Computed values

BN in F-43m, O interstitial defect, neutral charge state
functional: DFT-HSE06
remark: from a small supercell, whose images affect the defect strongly
nearest-neighbor O–N distance: 1.30 Å
radial force constant of the shortest O–N pair: 57.3 eV/Å²
O–B distance to the 2 nearest B neighbors: 1.43 Å
stretching force constant between oxygen and each of its 2 nearest boron atoms: 19.5 eV/Å²